At the rev-vdW-DF2 level, NbI4 (Cmc21) shows a d_min(I-Nb) of 2.717 angstrom and a nearest-neighbor Nb-Nb distance of 3.291 angstrom.